Simulation summary

monoclinic ErIBr2 (space group No. 12) by r2SCAN+rVV10 → me* 0.82 mₑ
rhombohedral Na4Ac3NpS8 (space group No. 166) by r2SCAN+rVV10 → me* 0.56 mₑ
Cs3Ag3Sb2 (space group R-3m) by r2SCAN+rVV10 → me* 0.41 mₑ
monoclinic Rb4IrO4 (space group No. 12) by r²SCAN → me* 11.00 mₑ
C4H4N2O3 (space group P21/c) by r2SCAN+rVV10 → me* 3.60 mₑ
V9S8 (space group P1) by r²SCAN → me* 6.20 mₑ
triclinic NpH3CPO5 (space group No. 2) by r2SCAN+rVV10 → me* 9.20 mₑ
triclinic C13H14N2 (space group No. 2) by r2SCAN+rVV10 → me* 3.20 mₑ